First-principles data

We ran r2SCAN meta-GGA on CuSi2P3 [Imm2, #44] (at a pressure of 3 GPa) and found that its longest center-to-vertex distance in the Cu coordination polyhedron is 2.240 Å and its relative change in volume ΔV/V0 is -2.620 %.